Simulation summary

When the (101) face of SnAg4La5 (P4/mmm) (film thickness 14.6 Å) is calculated with PET-OMat-S (machine-learned potential), the surface energy is 0.78 J/m².

When Ag3TeS3 (P21/m) is calculated with hybrid DFT (HSE06), the density of states within about 0.4 eV of the Fermi level is 0.141 states/eV per atom.

When a neutral N-site vacancy (next to 1 Hf, 2 Ti and 3 Zr) in TiZr2HfN4 (I-4m2) (relative to the pure elements, supercell of 32 atoms) is calculated with DFT (r2SCAN), the formation energy is 3.36 eV.

We ran hybrid DFT (HSE06) on the (11-20) face of AlInAsSb (P3m1) (film thickness 8.6 Å) and found that its theoretical band gap is 1.69 eV.

We ran hybrid DFT (HSE06) on As-site Sn in In2La5As (I4/mcm) (substitution level 1/4) and found that its substitution energy is 0.68 eV.

When CdAl5Fe (Ama2) is calculated with WC, the density of states within about 0.4 eV of the Fermi level is 0.339 states/eV per atom.

We ran DFT (PBEsol) on Pb substituting for Al in HfTi2Al4 (I4/mmm) (1 in 16) and found that its substitution energy is 0.97 eV.

When the (100) face of HfMg2O4 (C2/m) (film thickness 5.3 Å) is calculated with rev-vdW-DF2, the ionization energy is 6.29 eV.

We ran DFT (r2SCAN) on Al3ZrHf (C2) and found that its density of states within about 0.4 eV of the Fermi level is 0.492 states/eV per atom.

We ran DFT (r2SCAN) on a neutral Zn vacancy (site 5 of 5) in Hg3Zn5S7Se (P3m1) (48-atom cell) and found that its mean outward shift of the defect site's first shell of neighbours is 0.036 Å and its largest shift of a host atom is 0.143 Å.

When the (11-20) surface of Cu3Sn (P63/mmc) (8.2 Å film) is calculated with DFT (PBEsol), the work function is 4.51 eV.

When the (110) face of Zn2IrTi (F-43m) (film thickness 8.6 Å) is calculated with HISS+SOC (remark: doubtful: the cells may differ in a second way, such as a distortion that only some of them made, so their differences needn't come from the stated change), the work function is 4.43 eV.

We ran rev-vdW-DF2 on a 2D slab of Po3Bi2 (R-3m) (layer count 2) and found that its electron affinity is 4.80 eV.

When P substituting for Bi in Cs2AuBi (Cmcm) (1 in 8) is calculated with DFT (PBEsol), the theoretical widest gap near the Fermi level is 0.886 eV and the theoretical gap between filled and empty levels is 0.886 eV.

We ran WC on the (010) face of Sn5GeSe6 (C2/m) (film thickness 12.5 Å) and found that its electron affinity is 3.76 eV.

We ran DFT (LDA) on neutral antisite Al on the Cu sublattice (next to 6 Al, 4 Cu and 2 Ni) in Al4Cu5Ni (Cm) (relative to the pure elements, supercell of 30 atoms) (remark: doubtful: it includes the strain energy of another functional's geometry) and found that its formation energy is 0.05 eV.